DFT (PBEsol) predicts that O diffusion along the coincidence interface of Rh(111) with TiN(001) (matched at 16:11 surface cells, rotated by 4.3°, TiN strained by 2.4% and -0.8%) (remark: the same calculation in r2SCAN missed its lab check; an idealized interface) has an E(substitutional O) − E(most stable O state there) of 0.00 eV and an energy of interstitial O above the most favourable O configuration there of 0.09 eV.

DFT (PBEsol) predicts that O in fcc Ag: grain-boundary diffusion, Σ9 (221)[11̄0] symmetric tilt (remark: the same calculation in r2SCAN missed its lab check) has an E(substitutional O) − E(most stable O state there) of 0.42 eV and an energy of interstitial O above the most favourable O configuration there of 0.00 eV.